Compound & System & Method & Remark & High-frequency dielectric constant along a & ε^∞_bb & ε_∞ (E ∥ c) \\
\hline
SrHfO3 perovskite with 2 Er on Hf sites and 1 oxygen vacancy per 8 f.u. & min-energy config. found, stress = 0, SG Pm, axes a_pc ≤ b_pc ≤ c_pc & DFT (PBEsol) & the same calculation in PBEsol on the r2SCAN+rVV10 structure missed its lab check & 4.35 & 4.31 & 4.31 \\
rock-salt CaO supercell with 2 of its 16 Ca atoms replaced by Be & single SQS, zero stress, space group P-1, pseudocubic axes a ≤ b ≤ c & DFT (LDA) & the same calculation in PBEsol on the r2SCAN+rVV10 structure missed its lab check & 3.73 & 3.73 & 3.72 \\
perovskite LaLuO3 & (111) film at 0% biaxial strain, space group Pnma, pseudocubic axes a ≤ b ≤ c & DFT (PBEsol) & the same calculation in PBEsol on the r2SCAN+rVV10 structure missed its lab check & 4.72 & 4.72 & 4.51 \\
perovskite-type KTaO3 & (110) film at -2% biaxial strain, space group Cmmm, pseudocubic axes a ≤ b & PBEsol on r2SCAN+rVV10 geometries & this method missed its lab check & 5.45 & 5.45 & 5.38 \\
BaZrO3 (perovskite, 8 f.u. cell, 1 Nb in place of Zr, 1 N in place of O) & lowest-energy configuration found, zero stress, space group P4, pseudocubic axes with a ≤ b ≤ c & DFT (PBEsol) & the same calculation in PBEsol on the r2SCAN+rVV10 structure missed its lab check & 5.10 & 5.10 & 5.25 \\
(Mg, W) co-doped BaTiO3 perovskite (1 Mg and 1 W on Ti sites per 8 f.u.) & most favorable arrangement found, cell and ions relaxed, space group Cm (No. 8), referred to pseudo-cubic axes a ≤ b ≤ c & DFT (PBEsol) & the same calculation in PBEsol on the r2SCAN+rVV10 structure missed its lab check & 5.74 & 5.74 & 5.64 \\
a (001) superlattice of anatase TiO2 and SiO2 & 5 and 1 cation planes in turn, stress-free, space group I-4m2, the ideal anatase cell's axes a ≤ b & PBEsol on r2SCAN+rVV10 geometries & this method missed its lab check; functionals give different space groups & 6.22 & 6.22 & 5.82 \\
Sr4Ti3O10:Ca (Ruddlesden-Popper structure, 2 Ca in place of Sr per 2 f.u.) & lowest arrangement found, stress-free, space group Pc, the ideal Ruddlesden-Popper cell's axes a ≤ b & PBEsol on r2SCAN+rVV10 geometries & this method missed its lab check; the Ruddlesden-Popper cell can't hold tilts that may lower it & 5.69 & 5.69 & 5.50 \\
Zr-substituted perovskite PbTiO3 (1 Zr on Ti sites per 8 formula units) & space group P4mm, zero stress, pseudocubic axes with a ≤ b ≤ c & DFT (PBEsol) & the same calculation in PBEsol on the r2SCAN+rVV10 structure missed its lab check; functionals give different forms of the perovskite cell & 7.12 & 7.12 & 6.61 \\
rutile TiO2 with 2 In for Ti and 1 W for Ti in 16 formula units & lowest arrangement found, stress-free, space group P1, the ideal rutile cell's axes a ≤ b & DFT (PBEsol) & the same calculation in PBEsol on the r2SCAN+rVV10 structure missed its lab check; the rutile cell can't hold a distortion that may lower it & 6.57 & 6.58 & 7.71 \\
Na-substituted perovskite KTaO3 (4 Na on K sites per 8 formula units) & one SQS realization, cell and positions fully optimized at 0 GPa, Pmm2, axes a_pc ≤ b_pc ≤ c_pc & PBEsol on r2SCAN+rVV10 geometries & this method missed its lab check; functionals give different space groups & 5.35 & 5.34 & 5.35 \\
(Sc, Nb) co-doped BaTiO3 perovskite (1 Sc and 1 Nb on Ti sites per 8 f.u.) & most favorable arrangement found, cell and ions relaxed, space group Cm (No. 8), referred to pseudo-cubic axes a ≤ b ≤ c & DFT (LDA) & the same calculation in PBEsol on the r2SCAN+rVV10 structure missed its lab check & 5.98 & 5.98 & 5.76 \\